B3LYP-D4/C-PCM with no outer waters predicts that aqueous [WO2(C2H4NO2)(C2H5NO2)(OH)] (distorted octahedral, singlet, ligand bound by 1 amine N and 2 carboxyl O, protonated at amine N; ligand, in any protonation state: glycinate) has a shortest W–O(carboxyl) bond length of 2.048 Å, a longest bond distance between W and a carboxyl O of the ligand of 2.208 Å, a r(W–N_amine) of 2.358 Å, a shortest bond length from W to oxo of 1.739 Å, a longest bond length from W to oxo of 1.745 Å and a W–OH bond length of 1.923 Å.